a-HfO2 substrate with 6.7 OH per nm² after the Ru(PhEt)(Et-chd) precursor has reacted with a surface O-H group to give bound O-Ru(PhEt)(Et-chd·H), reaction Ru(PhEt)(Et-chd·H)* + H2 → RuH(PhEt)(Et-chd·H)* + H* (with that H on an atom that held the fragment), supercell area of 1.19 nm²; ωB97M-V//r²SCAN+rVV10 (remark: not checked against measurements; one patch of a glass that a learned potential made; the precursor's own reaction is doubtful); reaction energy from the separated reactants to the adsorbed products: 1.23 eV